Calculated properties

ordered AgSn0.5Ge0.5S2 [No. 31] was studied in DFT (r2SCAN) (remark: without LO-TO splitting), where its ω_max(Γ) equals 380 cm^-1. Within r²SCAN+rVV10, Tl3VS4 (thallium vanadium sulfide) [No. 217] is found to have an energy above the convex hull of 0.0 meV/atom, a cohesion energy of 3.76 eV per atom, a crystal density of 6.23 g/cm3 and a formation energy E_f calculated with spin–orbit coupling (SOC) of -0.667 eV per atom. Measurements on it find a density of 6.22 g/cm³ (cubic, single crystal, 298 K).